- Cs2RuBr5Cl (I4mm): DFT-LDA (remark: doubtful: it includes the strain energy of another functional's geometry) formation energy per atom -1.30 eV per atom
- CoIn4 (Pm-3m): PET-OMat-S (machine-learned potential) (remark: without LO-TO splitting) ω_max(Γ) 270 cm⁻¹